B/P co-doped amorphous silica (3 B and 2 P per 14 Si, Si28B6P4O75 supercell), one Ar atom, at the limiting constriction of one cell, ringed by 7 Si, 1 B, 3 P and 11 O atoms, centre 2.36 Å from the nearest atom of the unperturbed matrix, nearest contact Ar–O at 2.69 Å, in the transition state by r²SCAN+rVV10 (remark: the glass is a bond-switching model) => guest harm. vib. freq. (highest, glass fixed) 220 cm^-1, guest harm. vib. freq. (2nd highest, glass fixed) 110 cm^-1
amorphous Al3O3N, one H2O molecule, at one cell's lowest site, centred 1.88 Å from the nearest atom of the undisturbed glass, closest contact H to O 1.77 Å, at rest by r²SCAN+rVV10 (remark: a learned potential made the glass; bonds of the glass change; for the intact gas, which may also react with the glass) => guest harm. vib. freq. (highest, glass fixed) 3380 cm^-1, guest harm. vib. freq. (2nd highest, glass fixed) 3300 cm^-1, harmonic vibrational frequency of the guest's 3rd highest mode with the glass atoms frozen 1630 cm^-1, 4th highest harmonic vibrational wavenumber of the guest in the rigid glass 880 cm^-1, 5th highest harmonic vibrational wavenumber of the guest in the rigid glass 750 cm^-1, 6th highest harmonic vibrational wavenumber of the guest in the rigid glass 550 cm^-1
PSG with a 1:8 P:Si atomic ratio (modeled as Si32P4O74), one Ne atom, site of lowest insertion energy in one supercell, nearest atom of the unperturbed glass 2.96 Å from its center, tightest contact Ne–O 2.97 Å, thermal motion neglected by r²SCAN+rVV10 (remark: the glass is a bond-switching model) => guest harm. vib. freq. (highest, glass fixed) 90 cm^-1, guest harm. vib. freq. (2nd highest, glass fixed) 70 cm^-1, harmonic vibrational frequency of the guest's 3rd highest mode with the glass atoms frozen 50 cm^-1
vitreous SiO2, one H2O molecule, guest at the saddle point, in the migration bottleneck of one glass model, centred 2.11 Å from the nearest atom before gas insertion, tightest contact H to O 1.79 Å by r²SCAN+rVV10 (remark: a learned potential made the glass) => guest harm. vib. freq. (highest, glass fixed) 3820 cm^-1, guest harm. vib. freq. (2nd highest, glass fixed) 3730 cm^-1, harmonic vibrational frequency of the guest's 3rd highest mode with the glass atoms frozen 1570 cm^-1, 4th highest harmonic vibrational wavenumber of the guest in the rigid glass 550 cm^-1, 5th highest harmonic vibrational wavenumber of the guest in the rigid glass 440 cm^-1, 6th highest harmonic vibrational wavenumber of the guest in the rigid glass 380 cm^-1
amorphous Si4O5N2, one H2O molecule, at one cell's lowest site, centred 2.36 Å from the nearest atom of the undisturbed glass, closest contact H to O 1.34 Å, at rest by r²SCAN+rVV10 (remark: a learned potential made the glass; bonds of the glass change; for the intact gas, which may also react with the glass) => guest harm. vib. freq. (highest, glass fixed) 3250 cm^-1, guest harm. vib. freq. (2nd highest, glass fixed) 1970 cm^-1, harmonic vibrational frequency of the guest's 3rd highest mode with the glass atoms frozen 1600 cm^-1, 4th highest harmonic vibrational wavenumber of the guest in the rigid glass 1080 cm^-1, 5th highest harmonic vibrational wavenumber of the guest in the rigid glass 1030 cm^-1, 6th highest harmonic vibrational wavenumber of the guest in the rigid glass 730 cm^-1
SiBCN glass (H atomic fraction 8%, model stoichiometry Si28B24N54C8H10), one CO2 molecule, at one cell's bottleneck, in a ring of 7 Si, 4 B, 1 C and 10 N atoms, centred 2.17 Å from the nearest atom of the undisturbed glass, closest contact O to H 2.05 Å, at the transition state by r²SCAN+rVV10 (remark: the glass is a bond-switching model; for the intact gas, which may also react with the glass) => guest harm. vib. freq. (highest, glass fixed) 2420 cm^-1, guest harm. vib. freq. (2nd highest, glass fixed) 1360 cm^-1, harmonic vibrational frequency of the guest's 3rd highest mode with the glass atoms frozen 620 cm^-1, 4th highest harmonic vibrational wavenumber of the guest in the rigid glass 570 cm^-1, 5th highest harmonic vibrational wavenumber of the guest in the rigid glass 330 cm^-1, 6th highest harmonic vibrational wavenumber of the guest in the rigid glass 180 cm^-1
organosilicate glass (SiCOH) with one methyl group to three Si (modelled as Si30C10O55H30), one CH4 molecule, at one cell's bottleneck, centred 1.53 Å from the nearest atom of the undisturbed glass, closest contact H to H 2.12 Å, at the transition state by r²SCAN+rVV10 (remark: the glass is a bond-switching model; a lower path may be missing) => 13th highest harmonic vibrational wavenumber of the guest in the rigid glass 220 cm^-1, 14th highest harmonic vibrational wavenumber of the guest in the rigid glass 190 cm^-1
Si36N22C28H54 model of a-SiCN:H at 39 at% H, one CH4 molecule, static geometry at the minimum-energy site of one simulation cell, centre 2.17 Å from the closest atom of the guest-free glass, closest contact H···H = 2.11 Å by r²SCAN+rVV10 (remark: the glass is a bond-switching model) => 13th highest harmonic vibrational wavenumber of the guest in the rigid glass 140 cm^-1, 14th highest harmonic vibrational wavenumber of the guest in the rigid glass 110 cm^-1